Simulation summary

| Compound | Symmetry | Case | Method | Remark | Result |
|---|---|---|---|---|---|
| Ni₄N | P4̄3m | - | DFT-PBE | - | density of states within about 0.2 eV of the Fermi level 0.931 states/eV per atom |
| Pt₄GeSi₃ | Pm | +1% biaxial strain in the (010) plane | PW91 | - | density of states within about 0.2 eV of the Fermi level 0.237 states/eV per atom |
| AuCu₃ | P6̄m2 | - | LAK | - | density of states within about 0.2 eV of the Fermi level 0.300 states/eV per atom; mean Fermi velocity 10.88 10⁵ m/s |
| HfWSi₄ | C2/m | - | WC | - | density of states within about 0.2 eV of the Fermi level 0.290 states/eV per atom |
| ZrTaGe2 | Pmm2 | -1.6% uniaxial strain along [010] | DFT-r2SCAN | - | density of states within about 0.2 eV of the Fermi level 0.438 states/eV per atom |
| TiTaN | Cmmm | +5.4% shear strain between [100] and [001] | DFT-PBEsol | - | density of states within about 0.2 eV of the Fermi level 0.552 states/eV per atom |
| TiWN2 | R-3m | at 3 GPa | WC | - | density of states within about 0.2 eV of the Fermi level 0.510 states/eV per atom; mean Fermi velocity 6.149 10⁵ m/s |
| La₂MnTiO₆ | Fm3̄m | - | DFT-PBE | - | density of states within about 0.2 eV of the Fermi level 0.297 states/eV per atom; spin polarisation near the Fermi level -97.63 %; largest spin moment on one atom 1.326 μB |
| Ag₃Sn | P6̄m2 | - | DFT (LDA) | doubtful | density of states within about 0.2 eV of the Fermi level 0.298 states/eV per atom; mean Fermi velocity 11.08 10⁵ m/s |
| Cr₂AlNbSe₆ | R3 | - | LAK | - | density of states within about 0.2 eV of the Fermi level 0.242 states/eV per atom; spin polarisation near the Fermi level -99.60 %; largest spin moment on one atom 2.912 μB |
| CoAg2Cu | Pmm2 | at 12 GPa | DFT-PBE | - | density of states within about 0.2 eV of the Fermi level 0.865 states/eV per atom; spin polarisation near the Fermi level -64.27 %; largest spin moment on one atom 1.534 μB |
| gamma-CuTi-type TiAg | - | at 6 GPa | WC | doubtful | density of states within about 0.2 eV of the Fermi level 0.501 states/eV per atom; mean Fermi velocity 3.510 10⁵ m/s |
| ZnSiN2 | P-6m2 | at 3 GPa | PBE+rVV10L | - | density of states within about 0.2 eV of the Fermi level 0.264 states/eV per atom; mean Fermi velocity 5.178 10⁵ m/s |
| PdNb₂S₆ | - | 2D slab, +2% biaxial strain in its plane | rev-vdW-DF2 | - | density of states within about 0.2 eV of the Fermi level 0.148 states/eV per atom; energy relative to the unstrained cell 8.999 meV/atom; mean in-plane stress, positive in tension 2.109 N/m |
| BaEuSi4 | P-3m1 | - | r2SCAN+rVV10 | - | density of states within about 0.2 eV of the Fermi level 0.408 states/eV per atom; spin polarisation near the Fermi level 28.74 %; largest spin moment on one atom 6.738 μB |
| AuCuSn₂ | P3̄m1 | +3.6% uniaxial strain along [0001], other dimensions held | r2SCAN+D3(BJ) | - | density of states within about 0.2 eV of the Fermi level 0.320 states/eV per atom; mean Fermi velocity 11.80 10⁵ m/s |
| alpha-NiS | P6₃/mmc | - | LDA+SOC | - | density of states within about 0.2 eV of the Fermi level 0.665 states/eV per atom; mean Fermi velocity 3.400 10⁵ m/s |
| Cu₂Te | Fm3̄m | - | optB86b-vdW | - | density of states within about 0.2 eV of the Fermi level 0.050 states/eV per atom |
| CuCoSeTe | R3m | - | DFT-PBEsol | - | density of states within about 0.2 eV of the Fermi level 0.651 states/eV per atom; mean Fermi velocity 3.872 10⁵ m/s |
| CdCoO₂ | P4/mmm | - | DFT-PBE | not the ground state | density of states within about 0.2 eV of the Fermi level 0.998 states/eV per atom; mean Fermi velocity 1.103 10⁵ m/s; spin polarisation near the Fermi level -96.92 %; largest spin moment on one atom 2.600 μB |
| Ta₃Ge₂Si₄ | C2 | +2% uniaxial strain along [100] | DFT-r2SCAN | - | density of states within about 0.2 eV of the Fermi level 0.334 states/eV per atom; energy relative to the unstrained cell 5.926 meV/atom; uniaxial stress, positive in tension 6.182 GPa |
| double perovskite Ba₂CaOsO₆ | - | at 3 GPa | DFT (LDA) | - | density of states within about 0.2 eV of the Fermi level 0.638 states/eV per atom; largest spin moment on one atom 0.000 μB |
| ZrNb₂ | I4/mmm | - | DFT-r2SCAN | - | density of states within about 0.2 eV of the Fermi level 1.380 states/eV per atom |
| fluorite-type CoSi2 | Fm-3m | - | PW91 | - | density of states within about 0.2 eV of the Fermi level 0.357 states/eV per atom; mean Fermi velocity 7.300 10⁵ m/s |